Calculated properties

## 4H-SiC (P63mc), P on C's site, 4H polytype, quasi-cubic (k) C site, charge +1
HSE results
P-Si bond length (3 nearest Si atoms): 2.13 Å
P–Si stretching force constant for the 3 nearest Si neighbors: 15.6 eV/Å²
P–Si distance (4th nearest Si atom): 2.14 Å
spring constant along the line from phosphorus to the 4th closest silicon atom: 14.4 eV/Å²